First-principles data

Formula & Space group & Case & Theory & Remark & Result \\
\hline
ThCr2Si2-type BaCo₂As₂ & - & - & r2SCAN & - & K0 71 GPa \\
K₂Cd₃GeAs₄ & P3̄m1, No. 164 & - & r²SCAN, with independent particles & - & thin-film extinction coefficient (k) at λ = 193 nm 2.10; thin-film refractive index (n) at λ = 193 nm 1.16; thickness for OD 3 at 193 nm 53 nm \\
Lu₆WO₁₂ & R3̄, No. 148 & - & r2SCAN & - & density 9.76 g/cc; decomposition energy (negative if stable) -10 meV atom⁻¹; cohesive energy (E_coh) 7.18 eV/atom \\
FePt₈ & I4/mmm, No. 139 & - & r2SCAN & - & highest magnetic moment on any atom 3.58 μB; saturation magnetisation μ_0M_s 0.51 T; modulus of the electron spin polarization P(EF) 4 %; magnetic energy difference ΔE = E_other − EFM (lowest-energy other order) 44 meV per magnetic atom \\
InAlSb₂ & I4̄2d, No. 122 & - & r²SCAN+rVV10 & - & G-modulus 27 GPa; elastic modulus 69 GPa \\
BaSrHfNbO6 & F-43m & double counting: following, kelvin: 600 & r²SCAN+DMFT at 600 K & - & DMFT magnetic-ion character of the band-edge states (lesser of the two edge values, 0 if there is no gap or a broad band defines it) 0.00 % \\
Mn₆ZnGeN₂ & P4/mmm, No. 123 & - & r2SCAN & - & K0 109 GPa \\
Tm₁₀In₃Sb₃ & P6̄2m, No. 189 & anion: Sb & r²SCAN+rVV10 & - & hydrolysis reaction energy ΔE for SbH₃ generation -1.36 eV per H₂O \\
SrCu₃O₄ & Pm3̄n, No. 223 & - & r²SCAN+U & - & magnetic moment 0.00 μB/atom \\
GeSeS & P2₁/c, No. 14 & - & r²SCAN+D4 & - & K0 16 GPa \\
inverse spinel NiFe2O4 & Imma & (110) surface & r²SCAN+U & - & specific surface energy 1.52 J/m² \\
LiGeNbO₅ & Pnma, No. 62 & - & HSE06 & - & theoretical direct band gap 5.42 eV; theoretical energy gap including spin-orbit interaction 5.24 eV \\
MgCdSn2As4 & I-4 & - & r²SCAN+rVV10 & - & density 5.06 g/cc; decomposition energy (negative if stable) 0 meV atom⁻¹; cohesive energy (E_coh) 3.08 eV/atom \\
Cu2HgSnSeS3 & Cm & - & r2SCAN & - & mean free path above which phonons carry half of the heat at room temperature (Boltzmann transport, r²SCAN) 81.9 nm; proportion of heat-carrying phonon scattering due to four-phonon interactions in an r2SCAN BTE calculation at room temperature 26.2 % \\
PbPr2Se4 & I-42d & - & HSE06 & 4f levels left out & theoretical band gap 2.28 eV \\
LiSrBi & Pnma, No. 62 & - & r2SCAN & - & G-modulus 25 GPa; elastic modulus 59 GPa \\